Computed values

* thermal ALD of Pt on Pt(111) from Pt(MeCp)(CH3)3, then O2, then CH3OH, doses: 10 Pa for 2 s then 100 Pa for 10 s then 100 Pa for 10 s, with 5 s purges: a mean-field microkinetic model on optB88-vdW//rev-vdW-DF2 (worse than guessing on published processes) (remark: this model missed its lab check; depends on steps whose barriers are unknown; the model has no sink for the precursor's carbon, so any that stays limits growth; no growth of Pt, with solid C favoured; that may be false, as this functional puts deposition too far uphill; not yet steady) net Pt growth per cycle (100 °C) 0.0076 atoms/nm²
* low-cristobalite SiO₂(101) with 4.9 Si–CH₃ per square nanometre, etch step (*O)3Si(CH3) + HF(g) → (*O)2SiF(CH3) + *OH (HF breaking the Si-O back bond), cell area 1.63 nm²: r2SCAN+rVV10 (remark: this method missed its lab check on barriers; a higher saddle may lie on the way; the saddle covers only a later part of the step; the saddle covers only part of the step) reverse barrier 0.35 eV
* Sn_In-substituted γ-InSe (R3m) at an Sn fraction of 2% on the In site, 3.4×10²⁰ cm⁻³, bulk layered crystal, periodic array of neutral dopants, site beside 3 Se and 1 In (in its layer's upper half, along z), at the undoped r2SCAN+rVV10 lattice, site symmetry m, no spin-orbit coupling: LAK on r2SCAN+rVV10 geometries (remark: not checked against measurements; another form is close in energy, and other methods may prefer it) band velocity relative to the undoped band's (corrected for the array's band folding, conduction band, at the level that one electron per dopant would reach) 0.96, spectral weight kept by the unfolded band (conduction band, at the level that one electron per dopant would reach) 88 %, share of the band on Sn (conduction band, at the level that one electron per dopant would reach) 3.4 %, share of the band on the replaced atom before doping (conduction band, at the level that one electron per dopant would reach) 0.8 %
* bare GaN(10-10), C atom (in CH3; bonded to 3 H, and to Ga of the surface; one of 2 alike) of reacted GaMe3 (split into CH3Ga (on Ga and N) and 2 × CH3 (on Ga)), coverage 1.01 per nm²: r2SCAN on r2SCAN+rVV10 geometries (remark: other products may be lower) Bader charge of C (ground state) -0.41 e, Bader charge of C (with the core hole, counting its charge) -1.24 e, adsorbate's gain of Bader electrons with the core hole (which overstates the charge transfer) 0.38
* the reaction Ir(CH2CHCHCH2)(Cp)* → Ir(cyclo[CCHCHCHCH])(CH2CHCHCH2)* + H* on Ir(211): harmonic transition-state theory on rev-vdW-DF2 (remark: this method missed its lab check on barriers; an adsorbate's ring lies on the surface, and has nearly left its metal) log10 of the backward rate constant in s⁻¹ (300 °C, per site at unit coverages) -6.0
* hexagonal Co (202̄3) surface (P6₃/mmc, no. 194), non-reconstructed, misoriented from (101̄1), terraces capped by a narrowly spaced plane pair, second most energetically favorable edge termination at the PBEsol level, its lowest-coordination site being Co with 7 nearest neighbors: LDA on rescaled PBEsol geometries (remark: not checked against measurements) work function 5.06 eV [lab value: Co (phase not stated): work function = 5 eV (typical literature value)]
* cubic Y₂O₃ (Ia3̄, no. 206), O self-interstitial neighboring Hf incorporated on the Y sublattice, charge -2, C1 symmetry, atom: the defect's O, with 1 Hf, 3 Y and 6 O as neighbours: DFT (r2SCAN) single-atom (Einstein) wavenumber (stiffest axis, with all other atoms held) 559 cm-1, single-atom (Einstein) wavenumber (middle axis, with all other atoms held) 503 cm-1, single-atom (Einstein) wavenumber (softest axis, with all other atoms held) 423 cm-1
* bilayer of H-MoSeTe (Se-Mo-Te from the bottom) in AbA CbC stacking, stacking listed bottom to top, anions in uppercase: DFT (LDA) (remark: not checked against measurements) valence band maximum relative to the vacuum above -4.559 eV, conduction band minimum relative to the vacuum above -3.679 eV